Calculated properties

- LiScO$_{2}$ (lithium scandate) in P4$_{1}$2$_{1}$2, (001) surface plane, 6.6 Å film: r²SCAN electron affinity χ 1.33 eV
- HfTiO$_{4}$ (hafnium titanate) in P2$_{1}$, (100) surface plane, 4.9 Å film: AM05 electron affinity χ 4.50 eV
- In$_{2}$GaAlN$_{4}$ in Cm, (010) surface plane, 8.4 Å film: PBE+D4 electron affinity χ 4.55 eV
- BN (boron nitride), nanosheet: GGA-PBE electron affinity χ 1.16 eV
- wurtzite aluminum phosphide, (10$\bar{1}$0) surface plane, 16.7 Å film: r²SCAN electron affinity χ 3.81 eV
- SrCrO4 in P21/c, (001) surface, 3.4 Å film: GGA-PBEsol (remark: doubtful) electron affinity χ 4.04 eV
- GaAlP2 in Pmc21, (010) surface, 6.7 Å film: PW91 electron affinity χ 3.78 eV
- ZrTiO$_{4}$ (zirconium titanate), thin film exposing the (100) face, about 8 Å thick, with S for the outermost O: HSE electron affinity χ 3.99 eV
- MgGeP2 in Pna21, (010) surface, 4.1 Å film: HSE electron affinity χ 3.92 eV
- GaAlS$_{3}$ in Cc, (010) surface plane, 6.4 Å film: PW91 electron affinity χ 3.70 eV
- SnGeO$_{4}$ in P$\bar{4}$2$_{1}$m, (100) surface plane, 4.7 Å film: GGA-PBE electron affinity χ 5.87 eV
- PtS in P42/mmc, (101) surface, 12.2 Å film: GGA-PBEsol electron affinity χ 5.11 eV
- GaAlAsSb in R3m, (11$\bar{2}$0) surface plane, 4.1 Å film: LDA electron affinity χ 3.95 eV
- In$_{3}$GaSe$_{4}$ in Cm, nanosheet, 2 layers: r2SCAN+D3(BJ) (remark: doubtful) electron affinity χ 4.32 eV
- zincblende indium nitride, (110) surface plane, 5.3 Å film: GGA-PBE electron affinity χ 4.51 eV [experimental value: InN (P63mc): electron affinity 5.8 eV (approximate value)]
- rock-salt AgCl in Fm-3m, (001) surface, 14.0 Å film: PBE+D3 electron affinity χ 4.51 eV [experimental value: AgCl (Fm-3m): electron affinity 3 eV]